How well do first-principles methods describe Gd2Co7B3 (P6/mmm)?

Net moment: calculated: r²SCAN 0.117 μB/atom | lab: 0.875 μB (saturation moment per atom)